Simulation summary

With DFT (r2SCAN), we obtain for InPdMg2 in P4/mmm a bulk modulus B of 65 GPa.